Pca2₁ HfO2 with 6.25% Si on the cation sites, (111) epitaxial film, biaxial strain of 0%, alloy modelled by one Hf30Si2O64 SQS, spatially uniform switching where the spacer layers turn polar and the polar layers turn into spacers / r²SCAN+rVV10 (remark: another path to the same state is lower) / volume per cation site (at the transition state) 34.24 Å³ / calculated band gap (at the transition state) 5.36 eV
Si-doped antipolar orthorhombic Pbca HfO2 with 12.5% of the cation sites occupied by Si, no applied stress, one SQS realization with cell contents Hf28Si4O64 / r²SCAN+rVV10 / volume per cation site 32.25 Å³
charge-compensated Y/Sc co-doped polar orthorhombic ZrO2 (Pca2_1) with Y on 6.25% and Sc on 6.25% of cation sites and vacancies on 3.12% of O sites, no applied stress, one quasirandom Zr28Y2Sc2O62 supercell, lowest-energy route found for polarity inversion of 32 f.u., path unconstrained / r²SCAN+rVV10 (remark: a more distorted form of the stress-free polar phase is lower) / volume per cation site (at the transition state) 34.16 Å³ / calculated band gap (at the transition state) 4.15 eV
Sc-substituted wurtzite AlN (25% cation-site substitution), (0001) film, biaxial strain ε = -2%, one Al36Sc12N48 quasirandom cell, lowest-lying unconstrained +P to −P path found, 48 f.u. / r²SCAN+rVV10 / volume per cation site (at the transition state) 22.38 Å³ / c/a ratio (at the transition state) 1.645 / calculated band gap (at the transition state) 3.93 eV
La/Nb co-doped tetragonal Hf0.5Zr0.5O2 (P42/nmc) with 12.5% La and 12.5% Nb on the cation sites, no applied stress, one SQS realization with cell contents Hf12Zr12La4Nb4O64 / r²SCAN+rVV10 / volume per cation site 34.72 Å³
Lu-substituted wurtzite AlN (33.3% cation-site substitution), (0001)-oriented film at +3% biaxial strain, single Al32Lu16N48 special quasirandom structure / r²SCAN+rVV10 / volume per cation site 24.84 Å³ / c/a ratio 1.446 / mean internal parameter u 0.4090 / mean in-plane stress (positive if tensile) 7.6 GPa
La-doped polar orthorhombic Hf0.75Zr0.25O2 (Pca2₁) with La on 6.25% of cation sites and charge-compensating vacancies on 1.56% of O sites, no applied stress, one SQS realization with cell contents Hf23Zr7La2O63 / r²SCAN+rVV10 / volume per cation site 33.96 Å³ / mean polar displacement of the anions from their fluorite sites 0.278 Å
Sc-substituted wurtzite AlN (16.7% cation-site substitution), (0001)-oriented film at 0% biaxial strain, single Al40Sc8N48 special quasirandom structure / r²SCAN+rVV10 / volume per cation site 21.88 Å³ / c/a ratio 1.571 / mean internal parameter u 0.3871 / mean in-plane stress (positive if tensile) 0.0 GPa
P42/nmc ZrO2 containing 6.25 cation% La, 6.25 cation% Al and compensating vacancies on 3.12% of O sites, no applied stress, one SQS realization with cell contents Zr28La2Al2O62 / r²SCAN+rVV10 (remark: the tetragonal cell is distorted, and is tetragonal only on average) / volume per cation site 33.90 Å³
Ca-doped polar orthorhombic Hf0.5Zr0.5O2 (Pca2₁) with Ca on 3.12% of cation sites and charge-compensating vacancies on 1.56% of O sites, (111) film with εxx = εyy = +2% in the film plane, one Zr16Hf15CaO63 SQS supercell, all polar units switched together via the tetragonal phase / r²SCAN+rVV10 (remark: the tetragonal structure is no minimum here, so the path may pass by others) / volume per cation site (at the transition state) 34.11 Å³ / calculated band gap (at the transition state) 4.33 eV
Al-doped polar orthorhombic HfO2 (Pca2₁) with Al on 12.5% of cation sites and charge-compensating vacancies on 3.12% of O sites, zero external stress, single Hf28Al4O62 SQS cell, concerted ferroelectric switching by O migration across the cation layers via Pbcm / r²SCAN+rVV10 (remark: a more distorted form of the stress-free polar phase is lower) / volume per cation site (at the transition state) 31.52 Å³ / calculated band gap (at the transition state) 3.79 eV
Y-doped polar orthorhombic Hf0.5Zr0.5O2 (Pca2₁) with Y on 6.25% of cation sites and charge-compensating vacancies on 1.56% of O sites, (111)-oriented film at -3% biaxial strain, single Hf15Zr15Y2O63 special quasirandom structure / r²SCAN+rVV10 / volume per cation site 32.80 Å³ / mean polar displacement of the anions from their fluorite sites 0.275 Å / mean in-plane stress (positive if tensile) -12.5 GPa
Mg-doped polar orthorhombic HfO2 (Pca2₁) with Mg on 9.38% of cation sites and charge-compensating vacancies on 4.69% of O sites, no applied stress, one SQS realization with cell contents Hf29Mg3O61 / r²SCAN+rVV10 / volume per cation site 32.87 Å³ / mean polar displacement of the anions from their fluorite sites 0.232 Å
Ca,Nb-codoped polar orthorhombic Hf0.5Zr0.5O2 (Pca2₁) with 6.25% Ca and 12.5% Nb on the cation sites, zero external stress, single Hf13Zr13Nb4Ca2O64 SQS cell, concerted ferroelectric switching by O migration across the cation layers via Pbcm / r²SCAN+rVV10 / volume per cation site (at the transition state) 32.88 Å³ / calculated band gap (at the transition state) 3.21 eV
La-substituted wurtzite Al0.75Sc0.25N (8.33% cation-site substitution), no applied stress, one quasirandom Al32Sc12La4N48 supercell, lowest-energy route found for polarity inversion of 48 f.u., path unconstrained / r²SCAN+rVV10 / volume per cation site (at the transition state) 24.24 Å³ / c/a ratio (at the transition state) 1.541 / calculated band gap (at the transition state) 2.68 eV
Gd,Ta-codoped polar orthorhombic Hf0.5Zr0.5O2 (Pca2₁) with 3.12% Gd and 3.12% Ta on the cation sites, fully relaxed, one Hf15Zr15GdTaO64 SQS, uniform switching through the tetragonal P4_2/nmc structure / r²SCAN+rVV10 (remark: 4f levels left out) / volume per cation site (at the transition state) 33.72 Å³ / calculated band gap (at the transition state) 4.36 eV
Ga-doped polar orthorhombic Hf0.5Zr0.5O2 (Pca2₁) with Ga on 6.25% of cation sites and charge-compensating vacancies on 1.56% of O sites, (111) film, biaxial strain ε = +2%, one Hf15Zr15Ga2O63 quasirandom cell, lowest-lying unconstrained +P to −P path found, 32 f.u. / r²SCAN+rVV10 / volume per cation site (at the transition state) 34.06 Å³ / calculated band gap (at the transition state) 4.07 eV
Pca2₁ Hf0.5Zr0.5O2 with 6.25% Ti on the cation sites, (001)-oriented film at -3% biaxial strain, single Hf15Zr15Ti2O64 special quasirandom structure / r²SCAN+rVV10 / volume per cation site 31.88 Å³ / mean polar displacement of the anions from their fluorite sites 0.314 Å / mean in-plane stress (positive if tensile) -15.4 GPa
Al0.67Sc0.33N in the NaCl (B1) structure containing 2.08% boron on the metal sites, no applied stress, one SQS realization with cell contents Al31Sc16BN48 / r²SCAN+rVV10 / volume per cation site 18.74 Å³
Ga-substituted wurtzite AlN (8.33% cation-site substitution), zero stress, single Al44Ga4N48 SQS, homogeneous polarization switching via the nonpolar h-BN-like phase / r²SCAN+rVV10 / volume per cation site (at the transition state) 19.71 Å³ / c/a ratio (at the transition state) 1.296 / calculated band gap (at the transition state) 3.72 eV
wz-AlN with Sc on 50% of all cation sites, ordered into alternate cation layers along c, variable-cell relaxation to zero stress, Al24Sc24N48 supercell / r²SCAN+rVV10 / volume per cation site 24.57 Å³ / c/a ratio 1.550 / mean internal parameter u 0.3912
Al0.75Sc0.25N in the NaCl (B1) structure containing 2.08% lutetium on the metal sites, no applied stress, one SQS realization with cell contents Al35Sc12LuN48 / r²SCAN+rVV10 / volume per cation site 18.37 Å³
Y-substituted wurtzite GaN (16.7% cation-site substitution), (0001)-oriented film at -3% biaxial strain, single Ga40Y8N48 special quasirandom structure / r²SCAN+rVV10 / volume per cation site 23.61 Å³ / c/a ratio 1.686 / mean internal parameter u 0.3714 / mean in-plane stress (positive if tensile) -10.8 GPa
Fe-doped polar orthorhombic HfO2 (Pca2₁) with Fe on 6.25% of cation sites and charge-compensating vacancies on 1.56% of O sites, no applied stress, one quasirandom Hf30Fe2O63 supercell, lowest-energy route found for polarity inversion of 32 f.u., path unconstrained / r²SCAN+rVV10 / volume per cation site (at the transition state) 32.70 Å³ / calculated band gap (at the transition state) 2.00 eV